Calculated properties

Calculations on the reaction 1/2 N2(g) → N(surface) on initially bare CoSi2(111), ending in a Si-Co-Si trilayer, after adsorbing 8.2 N per nm² (1.10 nm² cell) with rev-vdW-DF2//r²SCAN+rVV10 (remark: not checked against measurements; a rebuilt layer, which a real surface needn't reach) yield an average ΔE of reaction over the coverage range from zero to the present coverage of -0.96 eV and an interval-averaged reaction energy (coverage from 3.6/nm² to the current coverage) of -1.50 eV.
Calculations on the reaction BH3(g) → BH2* + H* (dissociative adsorption) at two bonded surface atoms (bare C and bare C) on diamond (110) face with all other surface sites capped by H atoms (1.07 nm² cell) with rev-vdW-DF2//r²SCAN+rVV10 (remark: r2SCAN+rVV10 missed its lab check on barriers) yield an activation energy from the adsorbed state of 0.09 eV, a transition-state energy relative to the separated reactants of -1.40 eV and a barrier for the reverse reaction of 1.61 eV.